tantalum niobium molybdenum carbide TaNb2MoC4 [Cm], +1.8% [100]/[010] shear strain by GGA-PBEsol → N(E) within ~0.2 eV of E_F 0.315 states/eV per atom, elastic strain energy 3.014 meV/atom, shear stress 4.950 GPa
RuPd3Ge2Si2 [P4mm], (001) biaxial strain, ε = +1.5% by r²SCAN → N(E) within ~0.2 eV of E_F 0.188 states/eV per atom, spin polarisation in the vicinity of the Fermi level 15.79 %, maximum local spin moment 0.617 Bohr magnetons, elastic strain energy 4.365 meV/atom, mean in-plane stress σ_∥ (positive = tensile) 3.389 GPa